Computed values

PdAuNiSn2 [P3m1], +1% biaxial strain in the (10-10) plane / MS-PBEl / computed Eg: 0.00 eV
TiCoIrAl [Pmmm] / HISS / computed Eg: 0.00 eV
In₆AlAs₆P [R3m, #160] / HISS / computed Eg: 0.99 eV
AgNO₃ [R-3c, #167] / mBJ / computed Eg: 2.92 eV